compound & space group & case & functional & atomic volume [Å3/atom] \\
\hline
Ni2InSn & Fm-3m & +1% biaxial strain in the (001) plane & DFT (PBE) & 16.0 \\
AuNiGe2 & Pmn21 & - & DFT (PBEsol) & 16.4 \\